Crystal; Space group; Method; Remark; ΔEf [eV atom⁻¹]
rhombohedral PbP2Te4; #166; LAK; doubtful: it includes the strain energy of another functional's geometry; 0.23
MgHf2Ti; P4/mmm; WC; -; 0.04